{"formula": "tetragonal ZnPbP2", "sg": "I-42d, No. 122", "case": "biaxial ε_∥ = +3%, (001) plane", "xc": "r2SCAN", "energy relative to the unstrained cell [meV/atom]": 12.16, "mean in-plane stress, positive in tension [GPa]": 2.624}
{"formula": "tetragonal Mg2HfZn3", "sg": "P4/mmm, No. 123", "xc": "MS1", "energy of formation [eV/atom]": -0.16}
{"formula": "orthorhombic AcLuSe3", "sg": "Cmcm, No. 63", "xc": "HISS", "transverse speed of sound in a polycrystal [km/s]": 2.129, "elastic Debye temperature [K]": 232.8}
{"formula": "trigonal Y2Tl2SSe3", "sg": "P3m1, No. 156", "xc": "HSE06+BSE", "refractive index at 589 nm with excitons": 3.209}
{"formula": "Pb3S2BrCl", "sg": "Cm", "xc": "AM05", "remark": "doubtful: it includes the strain energy of another functional's geometry", "energy of formation [eV/atom]": -0.72}
{"formula": "Mg4IrAuSn2", "sg": "P-6m2", "xc": "optB88-vdW", "remark": "doubtful: it includes the strain energy of another functional's geometry", "energy of formation [eV/atom]": -0.25}
{"formula": "tetragonal FrLiHgTe2", "sg": "I-4m2, No. 119", "xc": "PBEsol", "remark": "doubtful", "static permittivity": 14.3}
{"formula": "half-Heusler MgPtSb", "sg": "F-43m", "xc": "r2SCAN", "volume [Å³/atom]": 20.8}